Calculated properties

1. Nb3N2 (niobium nitride) [R-3c]: PBEsol lowest zone-centre optic mode frequency (negative when imaginary) 170.8 1/cm, phonon-limited in-plane resistivity ρ_ab at 300 K 42.13 micro-ohm cm, phonon-limited electrical resistivity ρ_c at 300 K 37.69 micro-ohm cm, e-ph coupling constant 0.634, electron mean free path at 300 K 3.264 nm
2. intermetallic Pd2PtAl [P4/mmm]: PET-OMat-S (machine-learned potential) lowest zone-centre optic mode frequency (negative when imaginary) 98.99 1/cm
3. Ge3N4 [I-43d]: PBEsol lowest zone-centre optic mode frequency (negative when imaginary) 141.9 1/cm
4. TaNO [C2/m], (001) in-plane biaxial strain of -2.4%: r2SCAN lowest zone-centre optic mode frequency (negative when imaginary) 83.21 1/cm, mean electronic dielectric constant ε_∞ 6.644, zero-frequency electronic refractive index (directional average) 2.578
5. LiAgTa2O6 (lithium silver tantalum oxide) [R3]: PBEsol lowest zone-centre optic mode frequency (negative when imaginary) 65.36 1/cm, mean electronic dielectric constant ε_∞ 5.875, zero-frequency electronic refractive index (directional average) 2.424, birefringence (n_e − n_o) -0.013
6. Pb4Mg2S3Se3 [C2/m]: MACE-MPA-0 (machine-learned potential) lowest zone-centre optic mode frequency (negative when imaginary) -88.23 1/cm
7. CdY2SiO6 [R-3], fixed CdLa2SiO6 cell: HSE06 lowest zone-centre optic mode frequency (negative when imaginary) 111.8 1/cm
8. MgSn4SeTe4 [I4mm]: r2SCAN lowest zone-centre optic mode frequency (negative when imaginary) -72.02 1/cm
9. ZrPtSe2Te2 [P3m1]: r²SCAN+D3(BJ) lowest zone-centre optic mode frequency (negative when imaginary) 27.13 1/cm
10. Cs2TeBr4I2 [I4/mmm]: PBEsol lowest zone-centre optic mode frequency (negative when imaginary) 14.78 1/cm
11. Ti4CO [P2/m]: r2SCAN lowest zone-centre optic mode frequency (negative when imaginary) 172.0 1/cm
12. KAuICl [R3m]: r2SCAN lowest zone-centre optic mode frequency (negative when imaginary) 48.51 1/cm, mean electronic dielectric constant ε_∞ 2.565, zero-frequency electronic refractive index (directional average) 1.601, birefringence (n_e − n_o) 0.288